formula; system; theory; remark; total energy relative to the AbC AcB stacking [meV per unit cell]; spacing of the atomic planes bounding the van der Waals gap [Å]; Δφ (electrostatic potential in vacuum, above minus below) [mV]
HfSSe/HfS2 heterobilayer (HfSSe on top, S-Hf-Se from the bottom) with the top layer slid 5/12 of the long cell diagonal from AbC CbA stacking; sites lettered from the bottom, anions in capitals, strained to a common lattice, AbC AcB is at 1/3; r²SCAN+rVV10; not checked against measurements; 6.63; 3.138; -16.0